{"compound": "rutile TiO2", "system": "(100) film at -1% biaxial strain, space group Pnnm, the ideal rutile cell's axes", "method": "r²SCAN+rVV10", "remark": "this method missed its lab check; r2SCAN+rVV10 missed a lab check of how strain shifts anatase's soft mode; undoped rutile TiO2 comes out much too soft", "soft-mode frequency along a [cm-1]": 118, "soft-mode frequency along b [cm-1]": 133, "soft-mode frequency along c [cm-1]": 137, "soft-mode share of the ionic permittivity along a": 0.98, "soft-mode share of the ionic permittivity along b": 0.98, "soft-mode share of the ionic permittivity along c": 1}
{"compound": "rutile (100) TiO₂/HfO₂ SL", "system": "2 and 1 cation planes in turn, stress-free, space group Pnn2, the ideal rutile cell's axes", "method": "r²SCAN+rVV10", "remark": "this method missed its lab check; the rutile cell can't hold a distortion that may lower it; the cell is polar, so this may be a frozen ferroelectric's response; undoped rutile TiO2 comes out much too soft", "soft-mode frequency along a [cm-1]": 183, "soft-mode frequency along b [cm-1]": 162, "soft-mode frequency along c [cm-1]": 110, "soft-mode share of the ionic permittivity along a": 0.62, "soft-mode share of the ionic permittivity along b": 0.21, "soft-mode share of the ionic permittivity along c": 0.21}
{"compound": "Ba-substituted perovskite SrTiO₃ (1 Ba on Sr sites per 8 formula units)", "system": "stress-free, space group R3m, pseudocubic axes a ≤ b ≤ c", "method": "r²SCAN+rVV10", "remark": "this method missed its lab check; functionals disagree on how polar it is; the cell is polar, so this may be a frozen ferroelectric's response; omits the quantum motion that keeps real SrTiO3 non-polar", "soft-mode frequency along a [cm-1]": 77, "soft-mode frequency along b [cm-1]": 77, "soft-mode frequency along c [cm-1]": 77, "soft-mode share of the ionic permittivity along a": 0.78, "soft-mode share of the ionic permittivity along b": 0.78, "soft-mode share of the ionic permittivity along c": 0.78}
{"compound": "(111)-oriented rock-salt MgO/BeO superlattice", "system": "5 and 1 cation planes in turn, stress-free, space group C2/m, pseudocubic axes a ≤ b ≤ c", "method": "DFT-LDA", "remark": "the same calculation in r2SCAN+rVV10 missed its lab check", "soft-mode frequency along a [cm-1]": 414, "soft-mode frequency along b [cm-1]": 414, "soft-mode frequency along c [cm-1]": 264, "soft-mode share of the ionic permittivity along a": 0.13, "soft-mode share of the ionic permittivity along b": 0.20, "soft-mode share of the ionic permittivity along c": 0.13}
{"compound": "rutile-type TiO₂ with 7 Ge substituted for Ti per 8 formula units", "system": "one quasi-random cell, stress-free, space group Immm, the ideal rutile cell's axes a ≤ b", "method": "DFT (PBEsol)", "remark": "the same calculation in r2SCAN+rVV10 missed its lab check; undoped rutile TiO2 comes out much too soft", "soft-mode frequency along a [cm-1]": 93, "soft-mode frequency along b [cm-1]": 93, "soft-mode frequency along c [cm-1]": 448, "soft-mode share of the ionic permittivity along a": 0.19, "soft-mode share of the ionic permittivity along b": 0.19, "soft-mode share of the ionic permittivity along c": 0.94}
{"compound": "TiO₂ in its rutile form", "system": "(001) film strained 50% of the way to the lattice of WO2, space group I-4, the ideal rutile cell's axes a ≤ b", "method": "DFT-LDA", "remark": "the same calculation in r2SCAN+rVV10 missed its lab check; r2SCAN+rVV10 missed a lab check of how strain shifts anatase's soft mode; undoped rutile TiO2 comes out much too soft", "soft-mode frequency along a [cm-1]": 120, "soft-mode frequency along b [cm-1]": 120, "soft-mode frequency along c [cm-1]": 142, "soft-mode share of the ionic permittivity along a": 0.46, "soft-mode share of the ionic permittivity along b": 0.46, "soft-mode share of the ionic permittivity along c": 0.91}
{"compound": "rock-salt MgO with 2 Ba for Mg in 16 formula units", "system": "one quasi-random cell, stress-free, space group Fmm2, pseudocubic axes a ≤ b ≤ c", "method": "DFT-LDA", "remark": "the same calculation in r2SCAN+rVV10 missed its lab check; the rock-salt cell is partly reconstructed", "soft-mode frequency along a [cm-1]": 345, "soft-mode frequency along b [cm-1]": 204, "soft-mode frequency along c [cm-1]": 204, "soft-mode share of the ionic permittivity along a": 0.13, "soft-mode share of the ionic permittivity along b": 0.11, "soft-mode share of the ionic permittivity along c": 0.11}
{"compound": "coherent, periodic (111) multilayer of perovskite-phase SrTiO₃ and SrSnO₃", "system": "2 and 2 cation planes in turn, stress-free, space group Pc, pseudocubic axes a ≤ b ≤ c", "method": "DFT (PBEsol)", "remark": "the same calculation in r2SCAN+rVV10 missed its lab check; omits the quantum motion that keeps real SrTiO3 non-polar", "soft-mode frequency along a [cm-1]": 102, "soft-mode frequency along b [cm-1]": 85, "soft-mode frequency along c [cm-1]": 85, "soft-mode share of the ionic permittivity along a": 0.11, "soft-mode share of the ionic permittivity along b": 0.14, "soft-mode share of the ionic permittivity along c": 0.14}
{"compound": "perovskite-type BaZrO₃", "system": "(001) film at +3% biaxial strain, space group Ima2, pseudocubic axes a ≤ b", "method": "DFT (PBEsol)", "remark": "the same calculation in r2SCAN+rVV10 missed its lab check; functionals disagree on how polar it is; the cell is polar, so this may be a frozen ferroelectric's response; r2SCAN+rVV10 missed a lab check of how strain shifts anatase's soft mode", "soft-mode frequency along a [cm-1]": 31, "soft-mode frequency along b [cm-1]": 31, "soft-mode frequency along c [cm-1]": 83, "soft-mode share of the ionic permittivity along a": 0.14, "soft-mode share of the ionic permittivity along b": 0.14, "soft-mode share of the ionic permittivity along c": 0.12}
{"compound": "CaTiO₃ perovskite (1 Ga replacing Ti, 1 H interstitial, 8-f.u. cell)", "system": "lowest arrangement found, stress-free, space group P1, pseudocubic axes a ≤ b ≤ c", "method": "DFT (PBEsol)", "remark": "the same calculation in r2SCAN+rVV10 missed its lab check; the cell is polar, so this may be a frozen ferroelectric's response", "soft-mode frequency along a [cm-1]": 103, "soft-mode frequency along b [cm-1]": 75, "soft-mode frequency along c [cm-1]": 57, "soft-mode share of the ionic permittivity along a": 0.27, "soft-mode share of the ionic permittivity along b": 0.32, "soft-mode share of the ionic permittivity along c": 0.67}
{"compound": "Ruddlesden-Popper-type Sr₄Ti₃O₁₀", "system": "(001) film clamped to the lattice of SrRuO3, space group Cmc21, the ideal Ruddlesden-Popper cell's axes a ≤ b", "method": "DFT (PBEsol)", "remark": "the same calculation in r2SCAN+rVV10 missed its lab check; functionals disagree on whether it's polar; the cell is polar, so this may be a frozen ferroelectric's response; its symmetry isn't settled; r2SCAN+rVV10 missed a lab check of how strain shifts anatase's soft mode", "soft-mode frequency along a [cm-1]": -3, "soft-mode frequency along b [cm-1]": -3, "soft-mode frequency along c [cm-1]": 173, "soft-mode share of the ionic permittivity along a": 0.96, "soft-mode share of the ionic permittivity along b": 0.96, "soft-mode share of the ionic permittivity along c": 0.32}
{"compound": "Ca-substituted perovskite BaTiO₃ (7 Ca on Ba sites per 8 formula units)", "system": "one quasi-random cell, stress-free, space group Pm, pseudocubic axes a ≤ b ≤ c", "method": "DFT (PBEsol)", "remark": "the same calculation in r2SCAN+rVV10 missed its lab check; the cell is polar, so this may be a frozen ferroelectric's response", "soft-mode frequency along a [cm-1]": 56, "soft-mode frequency along b [cm-1]": 66, "soft-mode frequency along c [cm-1]": 66, "soft-mode share of the ionic permittivity along a": 0.67, "soft-mode share of the ionic permittivity along b": 0.23, "soft-mode share of the ionic permittivity along c": 0.15}